La5Bi3Br [P6_3/mcm, #193] was studied in r2SCAN meta-GGA, where its density equals 8.11 g/cm³, its energy above competing phases equals -41 meV/atom, its cohesive energy equals 4.37 eV/atom and its states at Fermi level equals 0.63 per eV per atom.
Within PBEsol+DMFT at 600 K, RbCoS2 [C2/c, #15] (kelvin: 600) is found to have a magnetic ions' share of the states at the poorer edge of that gap of 0.0 %.
Within r2SCAN meta-GGA, TiNb4 [I4/m, #87] is found to have a net moment of 0.0 μB/atom.
Within r2SCAN meta-GGA, MgPaF6 [I4/m] is found to have an energy of formation of -4.0 eV/atom.
CrVF4 [C2/m, #12] was studied in r2SCAN meta-GGA, where its volume equals 13 Å³/atom.
Ag2FeI4 [I-42m, #121] was studied in r2SCAN+U+rVV10, where its volume equals 36 Å³/atom.
Within r2SCAN+rVV10, LaInTe2 [R-3m] is found to have a net moment of 0.0 μB/atom.
Within HSE06 hybrid DFT, NaHfF5 [Fmm2, #42] is found to have a calculated band gap of 8.1 eV.